Simulation summary

formula  symmetry  case  theory  result  expt.
lead monosulfide  Amm2  -  GW (G₀W₀@r2SCAN)  computed smallest direct gap 1.087 eV  PbS (rocksalt, Fm-3m): smallest direct gap 0.41 eV (300 K)
Pb2SnSiAs4  I-42m  -  LDA  mean density of states in a window of roughly ±0.2 eV centred on E_F 0.459 states/eV per atom  -
GdAgOSe  P4/nmm  +1.5% biaxial strain in the (001) plane  r²SCAN  net spin moment 1.8 μB per atom  -
CaPtSb2  P4/nmm  -  r²SCAN  computed energy band gap 0.0 eV  -
LiIn3P2Te2  P-4m2  -  PBEsol  theoretical density 4.880 g/cc; mean nearest-neighbour distance 2.613 Å; a 4.269 Å  -
Ba3Zn4Ge2  C2/m  -  MVS  mean density of states in a window of roughly ±0.2 eV centred on E_F 0.551 states/eV per atom  -
AgCuZnSnTe4  Ama2  -  PET-OMAD-S (machine-learned potential)  G_Hill 14.32 GPa; E_Hill 38.94 GPa; largest normal-mode wavenumber at the simulation cell's Brillouin-zone center 196.3 cm^-1; energy relative to the I-4 ordering 21.47 meV atom⁻¹; ν_H 0.360; v_L (polycrystal) 3.287 km/s  -
Mg5SnSTeSe4  Cm  -  PBEsol  directionally averaged hole effective mass (harmonic mean) 0.414 m_e  -
FePtNi14  Amm2  -2.25% biaxial strain in the (100) plane  HISS  mean density of states in a window of roughly ±0.4 eV centred on E_F 0.206 states/eV per atom; spin polarization near E_F 2.45 %; max. atomic spin moment m_s 3.353 Bohr magnetons  -
Sc2MnGa  P4/mmm  -  MACE-MPA-0 (machine-learned potential)  volume per atom 18 Å^3/atom  -
TiZr6Bi  R-3  -  mBEEF  mean density of states in a window of roughly ±0.4 eV centred on E_F 1.472 states/eV per atom  -
IrNiCuAl2  P3m1  P = 3 GPa  PET-OMat-S (machine-learned potential)  volume per atom 14 Å^3/atom  -
Fe2NiB  I-4  -  r2SCAN+rVV10  computed energy band gap 0.0 eV  -
LaSH  P-6m2  P = 9 GPa  HSE06  computed energy band gap 2.8 eV  -
ordered NiZr0.625Ti0.375  I4/mmm  +2.25% shear deformation between [100] and [001]  PBEsol  mean density of states in a window of roughly ±0.4 eV centred on E_F 1.137 states/eV per atom; elastic strain energy 0.786 meV atom⁻¹; shear stress σ_s 0.747 GPa  -
In2Sb2S3Te3  P2/m  -  r2SCAN+D3(BJ)  volume per atom 27 Å^3/atom  -